Computed values

We ran r2SCAN+rVV10 on cubic Sc4SbTe3 (Pm-3m) and found that its formation enthalpy is -1.3 eV per atom. We ran hybrid DFT (HSE06) on rhombohedral CaThP2 (R-3m) and found that its calculated band-gap energy is 0.9 eV. We ran DFT (r2SCAN) on orthorhombic GdMnNi2Cu2 (Cmmm) and found that its formation enthalpy is -0.2 eV per atom. When hexagonal LaSbSiO6 (P6_322) is calculated with hybrid DFT (HSE06), the magnetization M is 0.0 μB per atom. We ran DFT (r2SCAN) on rhombohedral Ba2Mg17 (R-3m) and found that its density is 2.27 g/cm3, its E_hull (compound itself excluded from the hull) is -9 meV atom⁻¹, its cohesive energy per atom is 1.82 eV per atom and its density of states at the Fermi level is 0.53 per eV per atom. When TlGa5Te8 (P2) (temperature: 300) is calculated with Boltzmann equation in PET-MAD, on a structure that the potential relaxed and DFT didn't, the ratio of coherences' conductivity κC to total lattice thermal conductivity at 300 K (Boltzmann equation, machine-learned force field) is 20.78 %, the 4ph share of the total scattering rate of heat-carrying phonons at 300 K (phonon BTE with an ML potential) is 16.5 %, the phonon MFP at 50% of cumulative κL at 300 K from the Boltzmann transport equation with an MLIP is 4.7 nm, the a-axis lattice thermal conductivity at 300 K (BTE, machine-learned potential) is 0.81 W/(m·K), the MLIP-based phonon thermal conductivity in the b direction at 300 K from Boltzmann transport theory is 0.80 W/(m·K) and the c-axis lattice thermal conductivity at 300 K from the Boltzmann transport equation with a machine-learned potential is 0.14 W/(m·K). We ran DFT (PBEsol) on cubic LiCu12Al16 (I-43m) and found that its bulk modulus B is 112 GPa. We ran isotropic Eliashberg theory in r2SCAN on hexagonal zirconium mononitride (P6_3/mmc) and found that its superconducting Tc within the isotropic approximation to Eliashberg theory is 0.0 K. In experiments on ZrN (cubic, Fm-3m), the superconducting temperature is 10.4 K. We ran r2SCAN+rVV10 on the (01-13) surface of InAl2BiSb2 (P3m1) (remark: perhaps lowered by a distortion) and found that its γ_surf is 0.6 J/m^2. When orthorhombic Tm2HfN3 (Immm) is calculated with r2SCAN, from the optical spectrum, the plasma frequency ωp of the free electrons is 5.59 eV. When AlMoO3 (P21/m) is calculated with r2SCAN+U, the magnetization M is 0.0 μB per atom. We ran r2SCAN+D4 on rhombohedral Li2LuCu2Te4 (R-3m) and found that its formation enthalpy is -0.8 eV per atom. When trigonal Ti2NbC3 (P-3m1) is calculated with DFT (r2SCAN), the V/N is 11 Å³/atom. When triclinic NH4Zn4RhZr3F24 (P1) is calculated with hybrid DFT (HSE06), the calculated direct band gap is 4.37 eV and the calculated E_gap with SO coupling is 4.24 eV. When NaLi2Ca3Mg3SbAs2Te3 (P4/nmm) is calculated with DFT (r2SCAN), the magnetization M is 0.0 μB per atom. We ran r2SCAN, from the Fermi surface on orthorhombic LaMg2Pd (Cmcm) and found that its mean plasma frequency is 3.15 eV. We ran hybrid DFT (HSE06) on LaBiTeO6 (P212121) and found that its calculated direct band gap is 4.66 eV. When orthorhombic VCoSi (Pnma) is calculated with DFT (r2SCAN), the maximum on-site magnetic moment is 1.05 Bohr magnetons, the magnetization is 0.00 T and the energy gain of the FM state over the most stable alternative spin configuration is -29 meV per magnetic atom. When cubic KRaHgAs (F-43m) is calculated with r2SCAN+rVV10, the bulk modulus B is 29 GPa. We ran r2SCAN+rVV10 on tetragonal NaAgGa2Te4 (I-42m) and found that its magnetization M is 0.0 μB per atom. When cubic ordered Zr0.5Ti0.5Os (Fm-3m) is calculated with DFT (r2SCAN), the magnetization M is 0.0 μB per atom. When tetragonal NaMnInF6 (P4_2nm) is calculated with r2SCAN+U, the shear modulus is 25 GPa and the Young modulus is 66 GPa. When a (011)-oriented surface of monoclinic KBaCu2Sb2 (P2_1/c) is calculated with r2SCAN+rVV10, the γ_surf is 0.7 J/m^2. We ran DFT (r2SCAN) on tetragonal Cu2AuTaTe4 (P-42m) and found that its bulk modulus B is 33 GPa. When orthorhombic RhAsSe (Pbca) is calculated with r2SCAN+rVV10, the shear modulus is 85 GPa and the Young modulus is 213 GPa. When cubic NaCaAg4 (F-43m) is calculated with phonons alone in r2SCAN, at 300 K, the 300 K mean free path of conduction electrons is 15.7 nm. We ran hybrid DFT (HSE06) on tetragonal Ag2ZnTiSe4 (I-42m) and found that its calculated direct band gap is 1.88 eV. When tetragonal CdSi7As2 (I-4m2) is calculated with r2SCAN+rVV10, the calculated band-gap energy is 0.0 eV. When a (110)-oriented surface of orthorhombic Ca2OBr2 (Ibam) is calculated with DFT (r2SCAN), the γ_surf is 0.3 J/m^2. When AgAlS2 (P3m1) is calculated with r2SCAN+rVV10, the density is 4.56 g/cm3 and the cohesive energy per atom is 4.11 eV per atom. Experiment gives AgAlS2 (chalcopyrite, I-42d) a density of 3.94 g/cm³. When rhombohedral Mg3TaON3 (R3m) is calculated with DFT (r2SCAN), the magnetization M is 0.0 μB per atom. When monoclinic Cs2BaPbCl6 (P2_1/c) is calculated with r2SCAN+rVV10, the V/N is 37 Å³/atom.